With DFT (r2SCAN), we obtain for In2CdS2Se2 (C2, #5) a direction-averaged hole mass mh (harmonic mean) of 0.414 mₑ.